{"compound": "WN", "space_group": "P63mc, #186", "system": "neutral N vacancy, 36-atom cell", "method": "r2SCAN meta-GGA", "density of states within about 0.4 eV of the Fermi level [states/eV per atom]": 0.647}
{"compound": "Nb3MoN4", "space_group": "Pmm2", "system": "Sb substituting for Nb (site 3 of 3), 16.7% Sb", "method": "DFT (PBEsol)", "density of states within about 0.4 eV of the Fermi level [states/eV per atom]": 0.353}